Hf(MeCp)2Me(OMe) adsorbed on α-cristobalite SiO2(101) with 2.4 OSiMe3 and 2.4 OH per nm², coverage 0.61 × 10¹⁴ cm⁻², molecular state
functional: r2SCAN+rVV10
remark: one of several forms of this termination
deformation energy of the substrate: 0.06 eV
deformation energy of the adsorbate: 0.07 eV
interaction energy (E_int) of the distorted fragments, adsorbate and surface: -0.87 eV
nonlocal dispersion contribution to the adsorption energy: -0.69 eV

(benzene)(1,3-cyclohexadiene)ruthenium adsorbed on TiN(111), with a full layer of O in the places of the next N, and H on one O in three, coverage 1.08 per nm², intact
functional: r2SCAN+rVV10
remark: an idealized termination
deformation energy of the substrate: 0.02 eV
deformation energy of the adsorbate: 0.03 eV
interaction energy (E_int) of the distorted fragments, adsorbate and surface: -0.98 eV
nonlocal dispersion contribution to the adsorption energy: -0.57 eV

adsorbed AlBr3 on hydroxylated alpha-Al2O3(0001), 15.3 bridging OH/nm², coverage 0.73 × 10¹⁴ cm⁻², molecular state
functional: r2SCAN+rVV10
deformation energy of the substrate: 1.70 eV
deformation energy of the adsorbate: 2.63 eV
interaction energy (E_int) of the distorted fragments, adsorbate and surface: -7.31 eV
nonlocal dispersion contribution to the adsorption energy: -0.49 eV
change in vibrational zero-point energy (ZPE) due to adsorption: 0.02 eV
maximum adsorbate vibrational wavenumber (harmonic approximation): 478 cm^-1

H2Se adsorbed on hydroxylated monoclinic HfO2(-111), with 2.3 terminal OH and 2.3 bridging OH per nm², coverage 0.76 per nm², intact
functional: r2SCAN+rVV10
remark: at best metastable, as a reacted form is lower in r2SCAN+rVV10
deformation energy of the substrate: 0.10 eV
deformation energy of the adsorbate: 0.00 eV
interaction energy (E_int) of the distorted fragments, adsorbate and surface: -0.84 eV
nonlocal dispersion contribution to the adsorption energy: -0.22 eV
change in vibrational zero-point energy (ZPE) due to adsorption: 0.07 eV
maximum adsorbate vibrational wavenumber (harmonic approximation): 2403 cm^-1

MeSO3H adsorbed on Si(100)-(2×1), with one OH and one H on each dimer, and every OH on the same side of the row, coverage 0.85 × 10¹⁴ cm⁻², molecular state
functional: r2SCAN+rVV10
remark: at best metastable, as a reacted form is lower in r2SCAN+rVV10
deformation energy of the substrate: 0.21 eV
deformation energy of the adsorbate: 0.24 eV
interaction energy (E_int) of the distorted fragments, adsorbate and surface: -1.40 eV
nonlocal dispersion contribution to the adsorption energy: -0.24 eV

InMe3 adsorbed on Ge(100)-(2×1), with one H on each dimer atom, coverage 0.78 per nm², intact
functional: r2SCAN+rVV10
remark: at best metastable, as a reacted form is lower in r2SCAN+rVV10
deformation energy of the substrate: 0.02 eV
deformation energy of the adsorbate: 0.02 eV
interaction energy (E_int) of the distorted fragments, adsorbate and surface: -0.60 eV
nonlocal dispersion contribution to the adsorption energy: -0.33 eV